Q: What does r2SCAN on r2SCAN+rVV10 geometries give for a surface Ir atom (bonded to 9 Ir, and to C of the adsorbate; 0.2 Å above the adsorbate-free surface's top heavy atom) beside intact adsorbed CO on bare Ir(111) (coverage 0.98 per nm²)?
A: The Bader effective charge of iridium in the ground state is 0.09 e and the Q_Bader of Ir (final state, incl. core-hole charge) is -0.08 e.